Computed values

1. orthorhombic Sr<sub>3</sub>Ca<sub>3</sub>V<sub>4</sub>O<sub>14</sub> (Cmmm): HSE06 (remark: doubtful: it includes the strain energy of another functional's geometry) energy relative to the composition-weighted average of Sr<sub>3</sub>V<sub>2</sub>O<sub>7</sub> and Ca<sub>3</sub>V<sub>2</sub>O<sub>7</sub> in their I4/mmm forms 8.655 meV atom⁻¹